Computed values

[r2SCAN+rVV10] zirconium dibromide (Pmn2₁, no. 31): volume per atom = 25.9 A^3/atom